DFT results

Within DFT-r2SCAN, YHfAu₄ (space group P4/mmm, #123) is found to have a maximum ρλ over the transport axes of 64.9 ×10⁻¹⁶ Ω m².
ScIr3Al2 (space group P4/mmm) was studied in DFT-r2SCAN, where its maximum ρλ over the transport axes equals 22.4 ×10⁻¹⁶ Ω m².